{"formula": "TiSn3O8", "sg": "Immm", "case": "interstitial O", "xc": "r²SCAN with HSE06 band edges", "remark": "further charges may be stable", "ZPL for capture of a valence-band hole (initial charge state -2) [eV]": 2.29, "Franck-Condon shift d_FC for capture of a hole by a center of charge -2 [eV]": 1.44, "⟨ħω⟩ (h⁺ capture, initial q = -2) [meV]": 41, "lower bound on the Huang–Rhys factor S for hole capture in charge state -2": 35.1, "classical barrier ΔE_b for non-radiative hole capture in the -2 charge state [eV]": 0.13, "PL peak position for radiative hole capture by the -2 charge state [eV]": 0.85}
{"formula": "La2AgP2O", "sg": "C2/m, monoclinic", "case": "sulfur substitutional on oxygen, growth conditions giving the lowest defect formation energy", "xc": "r²SCAN with HSE06 band edges", "formation energy ΔE_f with the Fermi level at the center of the bandgap [eV]": 1.61}
{"formula": "YCuS2", "sg": "Pnma", "case": "Cu on Y's site", "xc": "HSE06", "remark": "further charges may be stable", "(-/2-) CTL above the VBM [eV]": 0.71, "(-/2-) CTL below the CBM [eV]": 1.95}
{"formula": "α-AgSbS2", "sg": "C2/c, monoclinic", "case": "tellurium substitutional on antimony", "xc": "r²SCAN with HSE06 band edges", "(+/-) CTL above the VBM [eV]": 1.14, "(+/-) CTL below the CBM [eV]": 0.99}
{"formula": "Mn(CO3)(SO4)", "sg": "P21/m, monoclinic", "xc": "r²SCAN+U+rVV10", "monolayer thickness excluding van der Waals radii [Å]": 9.74, "d_interlayer (bulk) [Å]": 7.78, "min. interlayer contact length [Å]": 2.82}
{"formula": "RbHoSe2", "sg": "R-3m", "case": "(10-11) surface, ending in half a plane of Rb over Se, from the bulk band edges", "xc": "HSE06", "remark": "4f levels left out", "conduction band minimum below the vacuum level [eV]": 1.92}
{"formula": "α-quartz GeO2", "case": "vacancy-fluorine pair (V_Ge–F_O)", "xc": "HSE06", "remark": "F_O–v_Ge(-3) may not be converged; F_O–v_Ge can rearrange into a lower defect; v_Ge(-4) may not be converged; v_Ge can rearrange into a lower defect", "binding energy for Fermi level at the conduction band minimum (positive if bound) [eV]": 2.06}
{"formula": "sillimanite (Al2SiO5)", "sg": "Pnma", "case": "Al on Si's site", "xc": "DD-RSH-CAM", "(+/0) CTL above the VBM [eV]": 0.98, "(+/0) CTL below the CBM [eV]": 8.57, "(0/-) CTL above the VBM [eV]": 3.49, "(0/-) CTL below the CBM [eV]": 6.06}
{"formula": "Gd0.25In1.75O3", "sg": "Ia-3, cubic", "case": "randomly mixed alloy", "xc": "r2SCAN", "average indium–oxygen nearest-neighbour (NN) separation [Å]": 2.20, "average gadolinium–oxygen nearest-neighbour (NN) separation [Å]": 2.30}
{"formula": "zircon-type ScAsO4", "sg": "I41/amd", "case": "interstitial O, in the growth that favours it most", "xc": "r²SCAN with HSE06 band edges", "remark": "further charges may be stable", "formation energy ΔE_f with the Fermi level at the center of the bandgap [eV]": 3.32}
{"formula": "PbS", "sg": "Pnma, orthorhombic", "case": "(100) face, S-terminated, with Pb beneath, from the bulk band edges", "xc": "r²SCAN+rVV10", "conduction band minimum below the vacuum level [eV]": 3.66, "experimental value": "PbS (Fm-3m): electron affinity 4.6 eV (300 K)"}
{"formula": "ordered Ge0.125Si0.875O2", "sg": "P3121, trigonal", "case": "neutral oxygen monovacancy, 6c position, (x, y, z) = (0.06, 0.85, 0.28), oxygen-rich environment", "xc": "r2SCAN", "formation enthalpy [eV]": 4.17}